First-principles data

Within PBE, InBBi2 (R3m, rhombohedral) is found to have a calculated band gap of 0.00 eV.
Within HSE06, Ge2BiGaS5 (P3m1, trigonal) is found to have a calculated band gap of 0.75 eV.